β-Ga$_2$O$_3$ in C2/m, substitutional silicon on the gallium site complexed with substitutional magnesium on the gallium site, charge +1, spin 1/2, on the Ga site with 4 O at a mean 1.84 Å and the Ga site with 6 O at a mean 2.00 Å, about C1 symmetry, nucleus: Ga with 4 O at 1.81 to 1.92 Å, 1.92 Å from the atom with the most spin
functional: r2SCAN on HSE06 geometries
remark: the isotropic part lacks core polarization; in a test radical the isotropic part was over 25% off the all-electron value
isotropic hf interaction constant a of ⁶⁹Ga: -78.6 MHz
anisotropic part (A∥ − a$_{iso}$)/2 of the ⁶⁹Ga hyperfine interaction: 1.59 MHz

ZrN in Fm$\bar{3}$m, constant hydrostatic P = −2 GPa, tension ∥ [100], other σ$_{ij}$ relaxed, σ and ε referenced to the state under P alone
functional: r2SCAN
relative change in volume ΔV/V$_0$ under 1% tensile strain: 0.6 %
relative change in volume ΔV/V$_0$ under 2.5% tensile strain: 1.6 %
relative change in volume ΔV/V$_0$ under 5% tensile strain: 3.4 %
relative change in volume ΔV/V$_0$ under 7.5% tensile strain: 5.1 %

gas-phase oxidative addition Ir(EtCp) + SiHCl3 → IrH(SiCl3)(EtCp)
functional: r2SCAN-D4//ωB97X-D3(BJ)
remark: the same calculation in ωB97M-V missed its lab check on transition metals' reaction enthalpies; strong spin-orbit coupling is left out; an atom bridges the metal and another atom in the product
Δ$_r$H(298 K): -363.2 kJ/mol

a-In–Ga–Zn–O with cation ratio In:Ga:Zn = 2:3:1, Ga atom (neighbours O at 1.80, 1.85, 1.85 and 1.86 Å; nearest metal In at 2.98 Å; 3.42 Å from the defect) at an O vacancy (charge +2; the missing O was bonded to 2 Ga and 1 Zn; nearest metals Ga at 1.7 Å, Ga at 2.3 Å, Zn at 2.5 Å, Ga at 3.4 Å and Zn at 3.7 Å)
functional: r2SCAN ΔSCF
remark: not checked against measurements; a learned potential made the glass; includes a lasting rearrangement of the glass; without the cell's charged background, about 0.2 eV higher per unit of positive charge
core-electron binding energy shift ΔCEBE of Ga 2p from the Ga mean in the defect-free film: -0.01 eV

isomerization of adsorbed cyclo[C(CF$_3$)CHC(CF$_3$)OSiHO] to adsorbed SiHOC(CF$_3$)(CHC(CF$_3$)(O)) on the (111) facet of Ir
functional: RPBE//rev-vdW-DF2
E$_{TS}$ − E$_{IS}$, with the adsorbed reactant as initial state: 0.79 eV

half-cell reaction [Ni(NH$_3$)$_6$]³⁺(aq) + e⁻ ⇌ [Ni(NH$_3$)$_6$]²⁺(aq)
functional: r2SCAN-D4/SMD//B3LYP-D4 with no outer waters and a literature proton hydration energy
remark: the same calculation in ωB97M-V/SMD missed its lab check; the method's mean absolute error on like measurements is 0.26 V
E°_red (vs. SHE): 1.08 V

adsorbate-free Al(111) surface, ordered monolayer of the thiol C18H38S (R-SH → RS* + ½ H2, R = octadecyl), packing density 3.63 molecules/nm², 1 per supercell
functional: rev-vdW-DF2
remark: this kind of calculation missed its lab check
adlayer thickness from the outermost atom of the uncoated surface to that of the adsorbates, disregarding hydrogen: 17.3 Å

amorphous Ga-Zn oxide (Ga:Zn = 1:2), O atom (bonded to 1 Ga and 2 Zn; 3.83 Å from the defect) at interstitial H (charge -1; as a hydroxyl; nearest metals Ga at 2.4 Å, Ga at 2.5 Å, Zn at 2.8 Å, Ga at 2.8 Å and Zn at 3.3 Å)
functional: HSE06 on r2SCAN geometries
remark: such values missed their lab check; a learned potential made the glass; it may ionize in a larger cell; metals trap two of the electrons, and in HSE06 such forms are almost never as stable as charge +1; includes a lasting rearrangement of the glass
C_Q(¹⁷O): 5.68 MHz

organosilicate glass (SiCOH) with one methyl group to each Si (modelled as Si22C22O33H66), one Cl2 molecule, at one cell's bottleneck, centred 2.22 Å from the nearest atom of the undisturbed glass, closest contact Cl to H 2.73 Å
functional: rev-vdW-DF2 on r2SCAN+rVV10 geometries
remark: not checked against measurements; the glass is a bond-switching model; for the intact gas, which may also react with the glass; what the saddle joins is unconfirmed; the barrier is only a lower bound for its path; a lower path may be missing
permeation energy barrier ΔE$_{perm}$ (top of the easiest pathway through the glass, with the free gas as zero): 0.16 eV
energy barrier for diffusion along the easiest path through the glass (highest point minus lowest-energy site): 0.45 eV

GaN(10$\bar{1}$0) fully covered with Ga-NH$_2$ and N-H groups (one NH$_2$ per top Ga, one H per top N), Cl atom (bonded to Mo; Cl-Mo 2.56 Å) of intact adsorbed MoO2Cl2, coverage 1.01 × 10¹⁴ cm⁻²
functional: PBEsol ΔSCF on r2SCAN+rVV10 geometries
remark: not checked against measurements
E$_B$(Cl 2p3/2) − E$_B$(Cl 2p3/2, Cl bonded to Mo in MoO$_2$Cl$_2$ gas): -4.43 eV

single adatom of W on Ta(110) with one quarter of its top-layer sites taken by Ni
functional: RPBE
remark: not checked against measurements; the adatom is metastable, as it's lower once it enters or rearranges the surface; it may sink or react before it hops; the added element's arrangement is assumed
E$_a$ for hopping along the fast-diffusion direction: 1.627 eV
barrier for replacement of a surface-layer atom by the adatom (exchange process): 0.172 eV

subsurface B interstitial at the Sc-terminated ScSi(010) surface, c < a < b, 1.7 B nm⁻², lowest-energy site between 2.15 and 4.3 Å below the surface
functional: rev-vdW-DF2
remark: this method missed its lab check on pure metals
B absorption energy E$_{abs}$ referenced to gas-phase BH$_3$ − 3/2 H$_2$ (negative values are exothermic): 0.26 eV
relative energy (on-surface boron taken as zero): -0.36 eV

homogeneous gas-phase protolytic reaction between TaI$_5$ and H$_2$O$_2$ producing Ta(OOH)I$_4$ and HI
functional: ωB97M-V//ωB97X-D3(BJ)
remark: this method missed its lab check on activation energies
enthalpy of the singlet transition state relative to the separated reactants at 298 K: 16.5 kJ/mol

a regular Si-Si bond with added 2 Cl near the interface of nitrided SiO2 on Si(001), 1.2 Å into the Si from interface 1
functional: HSE06
remark: one site in one model; the defect moves or rebonds away from this site
total spin magnetisation in charge state 0: 0.00 μB

gaseous GaCl2(NMe3), name: dichloro(trimethylamine)gallium
functional: CCSD(T)//ωB97X-D3(BJ)
remark: not checked against measurements
vertical ionization potential: 7.57 eV
adiabatic ionisation potential (AIP): 6.27 eV
vertical electron affinity (VEA): 1.25 eV
adiabatic electron affinity (AEA): 2.18 eV
negative-ion vertical detachment energy: 3.26 eV

all-amorphous Al$_2$O$_3$-on-InGaZnO$_4$ stack, O atom (bonded to 1 Ga at 1.89 Å, 2 Zn at 2.05 to 2.06 Å and 1 In at 2.29 Å; 2.5 Å from the defect's centre; 5.7 Å into the amorphous InGaZnO4 from the other interface) at an O vacancy (charge 0; 6.4 Å into the amorphous InGaZnO4 from the interface) in a stack
functional: HSE06 ΔSCF
remark: atoms' shifts narrowly missed their lab check; one small model of the interface
O 1s binding energy shift with respect to the same atom without the defect: 0.22 eV

m-HfO$_2$, substitutional tin on the hafnium site complexed with substitutional carbon on the oxygen site, 4-fold Hf-coordinated O site, mean distance 2.20 Å, total magnetic moment 2 μB for q = 0 and 1 μB for q = -1, metastable configuration for q = 0
functional: HSE06
remark: one charge is never the lowest (negative U); the host also self-traps holes; such barriers missed their lab check, and real ones can be far lower
classical hole capture barrier at charge -1 from the configuration coordinate diagram: 0.78 eV
Marcus barrier for hole capture in charge state -1: 0.66 eV

amorphous In-Ga oxide (In:Ga = 1:1), O atom (neighbours Ga at 1.87 Å (which has 4 O), Ga at 1.99 Å (5 O), In at 2.06 Å (4 O); 3.91 Å from the defect) at an O vacancy (charge 0; the missing O was bonded to 3 Ga; nearest metals Ga at 1.4 Å, Ga at 1.9 Å, Ga at 2.3 Å, In at 3.4 Å and Ga at 3.7 Å)
functional: LAK with a full core hole on r2SCAN geometries
remark: such values missed their lab check; a learned potential made the glass
O K-edge XANES onset shift (same atom, with defect minus without): -0.41 eV
O K-edge NEXAFS centroid shift referenced to the same atom without the defect: 0.32 eV

hydroxylated anatase TiO2(001), with 4.7 terminal OH per nm², surface O atom (bonded to Ti, and to Ti of the adsorbate; 0.1 Å below the adsorbate-free surface's top heavy atom; one of 2 alike) beside the adsorbed product of the step O-H* + O-Ti(NEt2)3* → (O)2Ti(NEt2)2* + HNEt2 (earlier: Ti(NEt2)4 binds at O-H and loses NEt2 as HNEt2), coverage 0.78 per nm²
functional: HSE06 ΔSCF on r2SCAN+rVV10 geometries
remark: its lab check passed, but had no case like this; the real surface's full reconstruction is left out; the product may have lower forms
O 1s binding energy (referenced to the vacuum level of the adsorbate-free surface, calibrated to one measured line): 535.72 eV
binding energy offset of the oxygen 1s photoemission peak from the substrate's own peak: -0.04 eV

rearranged form of fluorinated hexagonal La$_2$O$_3$(0001), with F, after replacing 5.0 O per nm² by 2 F each, reaction O(surface) + 2 HF(g) → 2 F(surface) + H2O(g), 1.20 nm² surface cell
functional: rev-vdW-DF2//r2SCAN+rVV10
remark: not checked against measurements
mean ΔE$_{rxn}$ from zero up to this coverage: -2.20 eV
mean energy change of the reaction on going from 3.3 nm⁻² to this coverage: -2.34 eV

rhombohedral AlLaO$_3$ in R$\bar{3}$c, oxygen vacancy complexed with substitutional nitrogen on the oxygen site, charge state +3
functional: r2SCAN
remark: such values missed their lab check, which had only other elements
initial-state Al 2p core-level binding energy shift relative to the pristine crystal for an atom 1.7 Å from the defect center: 0.03 eV
initial-state La 3d core-level binding energy shift relative to the pristine crystal for an atom 2.4 Å from the defect center: -0.05 eV
initial-state La 3d core-level binding energy shift relative to the pristine crystal for an atom 2.5 Å from the defect center: 0.30 eV
aluminum 2p initial-state core-level shift (CLS) in binding energy with respect to the pristine crystal, for the one atom with the lower value among 2 inequivalent types 3.1 Å from the center of the defect: 0.37 eV
initial-state chemical shift of the aluminum 2p binding energy, referenced to the perfect lattice, for the atom with the higher value of 2 distinct kinds lying 3.1 Å from the centre of the defect: 0.43 eV
initial-state La 3d core-level binding energy shift relative to the pristine crystal for an atom 3.6 Å from the defect center: 0.26 eV

ZrSiO4 in I41/amd, vacancy of O, net spin 0 μB at charge 0 and 1 μB at charge -1
functional: HSE06 + one-dimensional multiphonon theory
remark: from an extrapolated curve; such values missed their lab check badly, and real capture can be far faster
σ$_n$ (direct multiphonon, 300 K, q = 0): 3.1e-15 cm²
σ$_n$ (direct multiphonon, 150 K, q = 0): 4.8e-15 cm²
σ$_n$ (direct multiphonon, 450 K, q = 0): 2.4e-15 cm²
C$_n$ (300 K, direct multiphonon capture, defect charge q = 0 before capture): 1.8e-08 cm³/s
local Arrhenius activation energy of the electron-capture cross-section σ$_n$ at about 300 K, trap charge 0 before capture: -0.02 eV

amorphous Ga-Zn-O with Ga:Zn = 5:1, Zn atom (bonded to 4 O at 1.89 to 2.08 Å), sample 8, generated by quenching, no defect introduced
functional: r2SCAN with semicore states
remark: such values missed their lab check; a learned potential made the glass
zinc-67 quadrupolar coupling C_Q: -27.4 MHz

Si$_2$N$_2$O in Cmc2$_1$, interstitial hydrogen complexed with a nitrogen antisite on the oxygen site, minimum-energy configuration at every charge state
functional: HSEsol
remark: the pair may not be bound; not checked against measurements
lowest eigenvalue of the elastic dipole tensor in charge state -2, with the Fermi level at the VBM (positive for lattice expansion): 3.5 eV
elastic dipole P$_{mid}$ (intermediate eigenvalue, positive for outward expansion of the crystal), charge -2, E$_F$ = VBM: 7.5 eV
largest principal value of the elastic dipole tensor in charge state -2 with the Fermi level at the VBM (positive for lattice expansion): 21.2 eV